With r2SCAN+rVV10, we obtain for trimethylindium on clean Ti(0001) (non-dissociative adsorption, θ = 0.84 nm⁻²) (remark: partly dissociated, with a bond stretched by over 18%; may include a change of the slab's magnetic state; the slab's magnetism is unchecked; the slab's magnetism is probably much exaggerated; at best metastable, as a reacted form is lower in r2SCAN+rVV10) a shortest bond from adsorbate In to surface Ti of 2.69 Å, a shortest bond from adsorbate H to surface Ti of 2.13 Å, a shortest bond from adsorbate C to surface Ti of 2.07 Å, a largest change in In-C bond length on adsorption of 0.473 Å and a largest change in C-H bond length on adsorption of 0.036 Å.